Simulation summary

At the r²SCAN+rVV10 level, an isolated Co adatom on 2 ML of pseudomorphic Al on Ru(0001) (remark: the added element's arrangement is assumed) shows a shortest distance to an Al atom at the transition state of the lowest-barrier hop of 2.33 Å, a h$_{TS}$ of the easiest hop (zero at the clean surface's outermost atom) of 1.70 Å and an adatom local spin magnetic moment, magnitude, by Hirshfeld analysis at the saddle of the minimum-barrier hop of 1.85 Bohr magnetons. At the r²SCAN+rVV10 level, a magnesium adatom on aluminum (100) shows a d(ad–Al), shortest, most stable site of 2.78 Å, an adatom height at the lowest-energy site, relative to the outermost atom of the clean surface of 1.79 Å and an abs(m$_{s}$) of the adatom from Hirshfeld partitioning, lowest-energy adsorption site of 0.00 Bohr magnetons.